DFT results

With MACE-MPA-0 (machine-learned potential), we obtain for tetragonal SnSi4C5 [I-4m2] a bulk elastic modulus of 195 GPa.